Calculated properties

Calculations on a nearest-neighbor Ga<sub>Zr</sub>–Y<sub>Zr</sub> pair in monoclinic zirconia (space group P2<sub>1</sub>/c, #14) (charge -2, atom: Y with 7 O at 2.17 to 2.41 Å, part of the defect) with r2SCAN yield a QTAIM atomic charge of Y in the ground state of 2.23 e. With r2SCAN, we obtain for a Ga atom (bonded to 4 O; 2.95 Å from the defect) at an O vacancy holding two H (charge +2; as one H on metal and a hydroxyl; the missing O was bonded to 2 Ga and 1 Zn; nearest metals Ga at 1.6 Å, Zn at 2.7 Å, Ga at 2.8 Å, Ga at 2.8 Å and Ga at 3.1 Å) in a-In–Ga–Zn–O with cation ratio In:Ga:Zn = 1:2:1 (remark: not checked against measurements; a learned potential made the glass; without the cell's charged background, about 0.2 eV higher per unit of positive charge; with the core hole its sign may differ) a Ga 1s XPS binding energy shift (initial-state approximation) referenced to the mean of all Ga sites in the defect-free film of -0.05 eV and a Ga 1s BE shift (initial state only, same atom, defective minus pristine) of 0.14 eV. With ωB97M-V/SMD//B3LYP-D4, we obtain for the Si–Si cleavage step in silicon wet etching by aqueous OH⁻ with N(CH<sub>3</sub>)<sub>4</sub>⁺ (cluster model SiF<sub>3</sub>-SiH<sub>3</sub>) (3 additional explicit water molecules, 1 M preassociated etchant, associative pathway) (remark: this method missed its lab check; no saddle was found, so a constrained structure stands in for it) an E<sub>el</sub>(TS1) − E<sub>el</sub>(separated reactants) for Si–O bond formation with H transfer of -22.6 kJ/mol. Calculations on an O atom (bonded to 2 In, 1 Ga and 1 Zn; 3.84 Å from the defect) at an O vacancy (charge 0; the missing O was bonded to 2 In and 1 Zn; nearest metals In at 1.9 Å, Zn at 2.3 Å, Zn at 2.6 Å, In at 2.7 Å and Zn at 3.2 Å) in a-In–Ga–Zn–O with cation ratio In:Ga:Zn = 2:1:2 with r2SCAN (remark: such values missed their lab check; a learned potential made the glass; it may ionize in a larger cell) yield a C_Q(¹⁷O) of -1.61 MHz and an asymmetry η<sub>Q</sub> of the quadrupole coupling tensor of 0.12. With optB88-vdW on rev-vdW-DF2 geometries, we obtain for an ordered monolayer of the phosphonic acid C11H26NO3P (R-PO(OH)2 → RPO3H* + H*, R = 11-aminoundecyl, H* on a surface anion) on unmodified AlN (10-10) surface (molecules packed at 3.24 per nm², 1 to a cell) (remark: not checked against measurements; protons moved, so the layer isn't quite the equation's product) a ΔE<sub>rxn</sub> per molecule (vs uncoated surface + gas, negative if favourable) of -7.94 eV. Calculations on the reaction Ni(tmeda)(C2H5)Cl* → Ni(tmeda)Cl* + C2H5* on Al-terminated Ni2Al3(10-11) (tmeda: tetramethylethylenediamine) with harmonic transition-state theory on r2SCAN+rVV10//rev-vdW-DF2 (remark: the same calculation in rev-vdW-DF2 missed its lab check on barriers; a bond is so stretched that an adsorbate may be little more than its pieces; a pose with a barely broken bond is lower) yield a log10 of the forward rate constant in s⁻¹ at 200 °C of 8.9, a log10 of the forward rate constant in s⁻¹ at 300 °C of 9.6 and a log10 of the forward rate constant in s⁻¹ at 400 °C of 10.1. With rev-vdW-DF2, we obtain for the band of the antisymmetric deformation of CH3 bonded to Al (4 modes per cell) at the reacting site before the step O-H* + O-AlMe2* → (O)2AlMe* + CH4 (earlier: AlMe3 monomer binds at O-H and loses Me as CH4) on amorphous InGaZnO<sub>4</sub> with 6.9 OH/nm² (1.2 nm² surface cell) (remark: such values missed their lab check in r2SCAN+rVV10; one small patch, and a learned potential made the glass) an intensity-weighted mean harmonic frequency of 1412 cm^-1. With HSE06, we obtain for H interstitial near the o-HfO<sub>2</sub>(100)/a-Al<sub>2</sub>O<sub>3</sub> interface (1.5 Å into the orthorhombic HfO2 from interface 1, bonded to 1 Hf + 1 O at charge +1, bonded to 2 Hf at charge -1) (remark: one site in one model; this method missed its lab check) a thermodynamic transition level (+1/-1) with respect to the valence band maximum of orthorhombic HfO<sub>2</sub> of 4.03 eV, an E<sub>CBM</sub>(orthorhombic HfO<sub>2</sub>) − ε(+1/-1) of 2.00 eV, a +1/-1 CTL referenced to the VBM of amorphous Al<sub>2</sub>O<sub>3</sub> of 3.71 eV and a depth of the (+1/-1) defect level below the conduction band edge of amorphous Al<sub>2</sub>O<sub>3</sub> of 1.73 eV. Calculations on H<sub>i</sub> in wurtzite gallium nitride (in the q = +1 charge state) with HSE06 (partly with r2SCAN force constants) + T-matrix (remark: not checked against measurements; the defect's scattering is probably a little low; a charged defect's resonance can depend on the cell's size; rough, as an atom is too loosely held to be harmonic) yield a minimum resonant phonon-scattering frequency, sharp or broad, from the phase shifts δ(ω) of 2.7 THz. Calculations on an O atom (bonded to 1 In and 2 Ga; 3.17 Å from the defect) at an O vacancy (charge +2; the missing O was bonded to 1 In and 2 Ga; nearest metals Ga at 2.1 Å, In at 2.1 Å, Ga at 2.2 Å, Ga at 2.6 Å and Ga at 3.4 Å) in a-In-Ga-O (cation ratio In:Ga = 1:2) with HSE06 on r2SCAN geometries (remark: such values missed their lab check; a learned potential made the glass) yield a C_Q(¹⁷O) of 4.68 MHz. With r2SCAN-D4/SMD//B3LYP-D4, we obtain for H<sub>3</sub>PO<sub>4</sub>-promoted aqueous hydrolysis of the Si-H bond of the native-oxide-on-silicon model cluster Si(OSiH<sub>3</sub>)(SiH<sub>3</sub>)<sub>2</sub>-H (explicit solvation by 3 further H2O, 1 mol dm⁻³ etchant, by an associative mechanism) (remark: this method missed its lab check) a Gibbs free energy of activation ΔG‡ at 25 °C for the greatest climb from the reactants or any previously reached minimum of 86.1 kJ/mol and a decadic logarithm of the Eyring–Polanyi rate per bond in s⁻¹ at 25 °C with etchant at 1 mol dm⁻³ of -2.3. Calculations on an O atom (bonded to 1 Ga and 2 Zn; 3.84 Å from the defect) at interstitial H (charge +1; as a hydroxyl; nearest metals Zn at 2.4 Å, In at 2.5 Å, Zn at 2.6 Å, Ga at 2.8 Å and Zn at 3.5 Å) in a-In–Ga–Zn–O with cation ratio In:Ga:Zn = 1:3:2 with HSE06 on r2SCAN geometries (remark: such values missed their lab check; a learned potential made the glass) yield a C_Q(¹⁷O) of 4.62 MHz. With r2SCAN, we obtain for an O atom (bonded to 1 Ga and 3 Zn; to 1 Ga and 2 Zn without the defect; 2.96 Å from the defect) at interstitial H (charge -1; as H on metal; nearest metals Zn at 1.6 Å, Zn at 1.7 Å, Zn at 2.9 Å, Zn at 3.1 Å and Ga at 3.2 Å) in a-Ga-Zn-O (cation ratio Ga:Zn = 1:2) (remark: such values missed their lab check; a learned potential made the glass; usually not the lowest form at this charge) a C_Q(¹⁷O) of -3.87 MHz and an asymmetry η<sub>Q</sub> of the quadrupole coupling tensor of 0.55. With RPBE ΔSCF on r2SCAN+rVV10 geometries, we obtain for a C atom (in C12H30MoN4; bonded to N and 3 C; one of 2 alike) of reacted Mo(NtBu)2(NMe2)2 (split into C10H24MoN3 (on W) and C2H6N (on W)) on bare W(110) surface (adsorbate coverage of 0.67 per nm²) (remark: its lab check passed, but had no case like this; other products may be lower) a BE(C 1s) relative to the Fermi edge with single-line experimental calibration of 285.85 eV. Calculations on the gas-phase conversion of Nb(N(CH<sub>3</sub>)<sub>2</sub>)5 to Nb(N(CH<sub>3</sub>)<sub>2</sub>)4(SiH<sub>3</sub>) by Si<sub>2</sub>H<sub>6</sub> with elimination of SiH<sub>3</sub>N(CH<sub>3</sub>)<sub>2</sub> with ωB97M-V//ωB97X-D3(BJ) (remark: not checked against measurements) yield an enthalpy change from reactants to products at 298 K of -1.3 kJ/mol, a ΔG of reaction at 100 °C and 1 bar of -15.0 kJ/mol, a ΔG of reaction at 200 °C and 1 bar of -18.1 kJ/mol, a ΔG of reaction at 300 °C and 1 bar of -21.0 kJ/mol and a ΔG of reaction at 400 °C and 1 bar of -23.8 kJ/mol. With ωB97X-D3(BJ), we obtain for the gas-phase reaction MoCp2 + Si(OH)(OSiH3)3 → MoH(OSi(OSiH3)3)Cp2 (second reactant: a molecular model of a lone silanol; surface modeled: silica) a Hirshfeld partial charge on the Mo atom of the first reactant of 0.36 e, a reacting H-O bond distance in reactant 2 of 0.96 Å and a MBO(H–O) for the reacting bond in the second reactant of 0.93. With LDA, we obtain for an antiparallel bilayer of WGe2N4 midway between AbBcBbA BaAcAaB and AbBcBbA CbBaBbC stacking (anion positions in capital letters, lowest atomic plane first) (remark: not checked against measurements) a total energy minus that of the AbBcBbA BaAcAaB stacking of 40.00 meV per unit cell and a distance from the top atomic plane of the lower layer to the bottom atomic plane of the upper layer of 2.988 Å. With DD-PBE0 on HSE06 geometries, we obtain for Ta on Hf's site next to interstitial H in HfO2 (space group Pca21) (charge -3, spin 1/2, about C1 symmetry, nucleus: Hf with 8 O at 2.03 to 2.61 Å, 3.65 Å from the atom with the most spin) (remark: the electron may be partly the host's own) a Voronoi atomic spin population ρ of 0.005 electrons. With r2SCAN, we obtain for Ni on Ga's site at the P core of the Lomer edge dislocation in GaP (space group F-43m) (Burgers vector 1/2⟨110⟩, line along ⟨110⟩, glide plane (001), core structure: 5/7 ring, one defect per 15.4 Å of line) (remark: the crystal between the cell's cores is strongly sheared) a shortest interatomic distance to Ni at the core in charge state -1 of 2.24 Å, a net atomic charge of Ni at the dislocation core from Löwdin population analysis, charge state -1 of 0.81 e, a m<sub>Hirshfeld</sub>(Ni) at the dislocation core, q = -1 of 1.22 Bohr magnetons, a lowest-energy site to core center distance (q = -1) of 2.8 Å and an excess Voronoi volume of its most stable site in the clean dislocation core, for charge state -1 of 7.6 %. With r2SCAN, we obtain for Ge at the Mo(110)/Ru(0001) coincidence interface (area per solute 1.05 nm², surface cell ratio 15:16, relative rotation 24.7°, residual Ru strain 3% / 0.9%) (remark: this method missed its lab check; an idealized interface, with no sites tried inside the Ru) a Rice-Wang change in cleavage work per impurity atom (negative when embrittling), impurity left on the Mo side of the cleaved interface of -1.06 eV and a solute-induced change in work of separation, with the solute on the Mo side after fracture of -0.16 J/m². Calculations on CCOH adsorbed on the Al/Ru-terminated RuAl(110) surface with r2SCAN+rVV10//rev-vdW-DF2 (remark: the same calculation in rev-vdW-DF2 missed its lab check; the slab's lower magnetic state isn't used) yield a ΔE<sub>form</sub> with CH<sub>4</sub>, H<sub>2</sub>O and H<sub>2</sub> gases as the energy reference of 3.22 eV. With r2SCAN, we obtain for Ni on C's site in NbC (space group Fm-3m) (rich limits set by the pure elements or spontaneous vacancies, ignoring other compounds) (remark: not checked against measurements) a solution energy of Ni under Nb-rich conditions, relative to bulk Ni of 1.91 eV and a solution energy of Ni under C-rich conditions, relative to bulk Ni of 1.97 eV. With r2SCAN, we obtain for Cu at the Co site of the Σ3 (112) symmetric tilt grain boundary about [1-10] in fluorite CoSi<sub>2</sub> (solute coverage 2.89 atoms/nm²) (remark: the solute changed the boundary's structure) a min. Cu-Si interatomic distance, d<sub>min</sub> of 2.32 Å, a min. Cu-Co interatomic distance, d<sub>min</sub> of 2.43 Å, a Q<sub>Bader</sub> of solute Cu of -0.63 e and an increase in normal expansion over the pure, solute-free grain boundary of 0.06 Å. Calculations on the reaction Al(CH3CH(CH2)CH3)(Me-amd)* → Al(CH3CH(CH2)CH3)* + Me-amd* on Al-terminated NiAl(100) (Me-amd: N,N'-dimethylacetamidinate) with optB88-vdW//rev-vdW-DF2 (remark: this method puts whole depositions too far uphill) yield a Δ<sub>r</sub>E for separately adsorbed species of -0.19 eV.